Calculated properties

Crystal, Symmetry, Functional, Bulk modulus K [GPa]
ordered Mg0.25Zn0.75Se, Cm, vdW-DF2, 48
TlCaF3, Pm-3m, DFT-PBEsol, 57